First-principles data

formula; space group; case; theory; largest on-site spin moment [Bohr magnetons]
monoclinic Cl₈CuFeLi₄; C2/m, No. 12; Se at the Cl position (Se_Cl) (next to 1 Fe and 4 Li), doped with 12.5% selenium; GGA-PBEsol; 2.868